DFT results

When the initial uptake of HfCl4 after the inhibitor acetylacetone (enol) (100 Pa; a full layer wherever it stays) on bare Cu(111) versus β-Si₃N₄(0001) with 6.0 OH and 6.0 NH per nm² (precursor pressure at the surface 10 Pa) is calculated with transition-state theory on rev-vdW-DF2//r2SCAN+rVV10 (no better than guessing on published processes) (remark: this method missed its lab check on sticking probabilities; first steps on ideal surfaces, not a film's selectivity; the limits are for a further step that takes 1 s or no time; the slab has a lower form; this approach missed its lab check on selectivity; uptake on Cu(111) may be too high; uptake on hydroxylated Si3N4 may be too low), the lower limit of log10 of the uptake rate on Cu(111) over that on hydroxylated Si3N4 (150 °C) is -8.8, the lower limit of log10 of the uptake rate on Cu(111) over that on hydroxylated Si3N4 (250 °C) is -1.8, the lower limit of log10 of the uptake rate on Cu(111) over that on hydroxylated Si3N4 (350 °C) is -3.3, the upper limit of log10 of the uptake rate on Cu(111) over that on hydroxylated Si3N4 (150 °C) is 9.2, the upper limit of log10 of the uptake rate on Cu(111) over that on hydroxylated Si3N4 (250 °C) is 8.4 and the upper limit of log10 of the uptake rate on Cu(111) over that on hydroxylated Si3N4 (350 °C) is 7.7.